{"compound": "cadmium zinc telluride (CdZn4Te5)", "space_group": "I-4", "method": "PBEsol", "Debye temperature ΘD from the average sound velocity [K]": 209.5}
{"compound": "Cs2I3Br", "space_group": "Cm", "method": "PBEsol", "Debye temperature ΘD from the average sound velocity [K]": 72.77}
{"compound": "Y3CTe", "space_group": "Cmcm", "method": "PBEsol", "Debye temperature ΘD from the average sound velocity [K]": 348.8}
{"compound": "Cu4TiGeSe6", "space_group": "Cm", "method": "SevenNet-0 (machine-learned potential)", "Debye temperature ΘD from the average sound velocity [K]": 185.8}
{"compound": "Nb3Rh7", "space_group": "C2/m", "method": "PBEsol", "Debye temperature ΘD from the average sound velocity [K]": 461.8}
{"compound": "silver cadmium gallium sulfide (AgCd2GaS4)", "space_group": "I-42m", "method": "PBEsol", "Debye temperature ΘD from the average sound velocity [K]": 238.2}
{"compound": "iron nickel phosphide (FeNi3P2)", "space_group": "C2/c", "method": "PBEsol", "remark": "doubtful: it relaxed to a cell whose proportions differ from the given one's by over 8%", "Debye temperature ΘD from the average sound velocity [K]": 432.6}
{"compound": "Sc2SeS", "space_group": "R3m", "method": "PBEsol", "Debye temperature ΘD from the average sound velocity [K]": 466.4}
{"compound": "Ca2SiGeO6", "space_group": "Fm-3m", "method": "MACE-MPA-0 (machine-learned potential)", "Debye temperature ΘD from the average sound velocity [K]": 835.5}
{"compound": "ZnCdO2", "space_group": "Cm", "method": "r2SCAN", "Debye temperature ΘD from the average sound velocity [K]": 288.7}
{"compound": "Ni-Pt-Cu compound Ni4Pt4Cu", "space_group": "I4/mmm", "method": "SevenNet-l3i5 (machine-learned potential)", "Debye temperature ΘD from the average sound velocity [K]": 265.9}
{"compound": "Mg-Hf-In compound MgHf2In3", "space_group": "Cmmm", "method": "PBEsol", "Debye temperature ΘD from the average sound velocity [K]": 283.9}
{"compound": "Y5Bi4Sb", "space_group": "Immm", "method": "MACE-MPA-0 (machine-learned potential)", "Debye temperature ΘD from the average sound velocity [K]": 214.7}
{"compound": "Mg2Cd3S3Se2", "space_group": "R3m", "method": "PBEsol", "Debye temperature ΘD from the average sound velocity [K]": 226.7}
{"compound": "Y-Sn compound Y3Sn4", "space_group": "Cmcm", "method": "PET-MAD-S 1.6 (machine-learned potential)", "Debye temperature ΘD from the average sound velocity [K]": 256.5}
{"compound": "RuCo2Cu2Al5", "space_group": "Amm2", "method": "SevenNet-l3i5 (machine-learned potential)", "Debye temperature ΘD from the average sound velocity [K]": 394.9}